First-principles data

[optPBE-vdW] Pb2Sn2S3Se (space group R-3m) (remark: doubtful: the gap is so narrow that the bands may be crossed or inverted): calculated minimum direct energy gap = 0.135 eV
[GW (G₀W₀@r²SCAN)] InGa3P4 (space group Pm): calculated minimum direct energy gap = 1.981 eV
[LAK] delafossite AgAlO₂ (space group No. 166): calculated minimum direct energy gap = 3.417 eV
[revM06] HfZrO4 (space group Cmmm): calculated minimum direct energy gap = 7.393 eV
[GW (G₀W₀@PBE)] cubic Rb₂LiAsF₆ (space group No. 225): calculated minimum direct energy gap = 7.702 eV
[SCAN+rVV10] orthorhombic Ga₂S₃ (space group No. 44), +1% biaxial (001) strain at constant perpendicular cell length: calculated minimum direct energy gap = 1.998 eV; vs measured: unstrained Ga2S3 (Cc): band gap = 2.8 eV
[HISS] cubic Mg₄TeSe₃ (space group No. 221), ε_biax = +1% in the (111) plane: calculated minimum direct energy gap = 2.310 eV, strain-induced change in total energy = 1.814 meV/atom, mean in-plane stress σ∥ (positive = tensile) = 1.310 GPa
[DFT-HSE06] orthorhombic Sn (space group No. 63): calculated minimum direct energy gap = 0.479 eV; vs measured: Sn (α, Fd-3m): band gap = 0.0 eV (300 K)
[DD-RSH-CAM] tetragonal LiMg₂AlTe₄ (space group No. 121), at 1.5 GPa: calculated minimum direct energy gap = 3.662 eV
[HISS] In3GaSe3S (space group Cm): calculated minimum direct energy gap = 1.714 eV
[DFT-HSE06] CsAgH2I4 (space group I422): calculated minimum direct energy gap = 1.920 eV
[DFT-r2SCAN] SnC (space group P3m1), +2.4% biaxial strain in the (0001) plane: calculated minimum direct energy gap = 0.725 eV
[r²SCAN+D3(BJ)-ATM] rhombohedral Sr₃VAsO₈ (space group No. 160): calculated minimum direct energy gap = 4.404 eV
[HSE06+D3] SO2 (space group Aea2), at 3 GPa: calculated minimum direct energy gap = 4.917 eV
[revTPSS] Mg2Si (space group Fm-3m) (remark: doubtful: the gap is so narrow that the bands may be crossed or inverted): calculated minimum direct energy gap = 1.992 eV; vs measured: smallest direct gap = 2.17 eV
[DFT-r2SCAN] monoclinic CuCdGaS₃ (space group No. 8): calculated minimum direct energy gap = 0.565 eV